Computed values

Formula	Space group	Method	Result
AgCu2TaS4	P-42m	HSE06	calculated least direct gap 3.36 eV; calculated band gap with spin-orbit coupling 2.75 eV; calculated least direct gap with spin-orbit coupling 3.32 eV
SrLa2TeO7	P2_1/c	r²SCAN	electron mass (at 3° from the normal to the bc plane) 0.92 m_e; electron mass (across that direction) 0.64 m_e
TaNi2Ir	Cmcm	r²SCAN	formation energy -0.50 eV per atom
SrIrSbO6	P-31c	HSE06	calculated band gap 1.39 eV
IrPd3	I4/mmm	r²SCAN	mean interband ε2 from 800 to 2500 nm 95
A15 Ti3Hg	Pm-3n	r²SCAN	unscreened plasma energy of free electrons 2.25 eV; lowest plasmon 6.56 eV; plasmonic quality −ε1/ε2 at 633 nm 0.41; sunlight absorbed by an opaque piece 37 %; daylight through a 10 nm film 25 %; mean interband ε2 from 800 to 2500 nm 58
Nb4W3Mo2	P-3m1	r²SCAN	states at Fermi level with spin-orbit coupling 0.52 per eV per atom
Zr2Co3Pt3	Pmmm	r²SCAN	plasma frequency 3.62 eV; rms Fermi velocity 5.11 ×10⁵ m/s; resistivity times mean free path 21.7 ×10⁻¹⁶ Ω m²; lowest plasma frequency 2.83 eV; highest plasma frequency 4.15 eV; resistivity times mean free path along best axis 16.0 ×10⁻¹⁶ Ω m²
NaMn(CO3)(PO4)	P21	r2SCAN+U	largest spin moment within a sphere 2.70 μB; best other order less best altermagnet -0.8 meV per magnetic atom
LuYN2	R-3m	r²SCAN	mean electron effective mass 0.20 electron masses
Sc3TiGa4	Pmma	r²SCAN	states at the Fermi level per eV per atom of its element (Sc 3d) 0.61; states at the Fermi level per eV per atom of its element (Ti 3d) 0.50; states at the Fermi level per eV per atom of its element (Ga 4s) 0.031; states at the Fermi level per eV per atom of its element (Ga 4p) 0.12
Th2CuAuAl6	P4mm	r²SCAN	volume 19.5 Å³ per atom